Computed values

La2Si2O7 in non-crystalline form, reaction La-O + H2 → La-H + H-O of one molecule with one La-O bond, at one 2.53 Å bond picked as typical, with the attacked La bonded to 8 O, and the leaving O to 4 La at angles of 93°, 103° and 111° to the bond, in the product; r2SCAN+rVV10 (remark: a learned potential made the glass; other bonds change too); Bader charge of the attacked La: 2.18 e; Bader charge of the leaving O: -1.38 e; Bader charge of the molecule's attacking H: -0.59 e; Bader charge of the transferred H: 0.64 e